DFT results

AlZnON (Pca2₁, no. 29); r2SCANh; net magnetic moment μ: 0.00 Bohr magnetons per atom
Hf₃GeO₈ (I4̄2m, no. 121); r2SCAN; net magnetic moment μ: 0.00 Bohr magnetons per atom
RhNaGeO₄ (Pmmn, no. 59); r2SCAN; net magnetic moment μ: 0.00 Bohr magnetons per atom
Ni₃ErDyP₃O (P4/nmm, no. 129); r2SCAN (remark: 4f moments left out); net magnetic moment μ: 0.00 Bohr magnetons per atom
CuNOF₄ (I4cm, no. 108); r2SCAN+rVV10; net magnetic moment μ: 0.00 Bohr magnetons per atom
GaSiAsSe (C2/m, no. 12); vdW-DF3-opt2; net magnetic moment μ: 0.00 Bohr magnetons per atom
CaO₂ (I4/mmm, no. 139); r2SCANh; net magnetic moment μ: 0.00 Bohr magnetons per atom
K2HfReO6 (Fm-3m); vdW-DF-cx; net magnetic moment μ: 0.00 Bohr magnetons per atom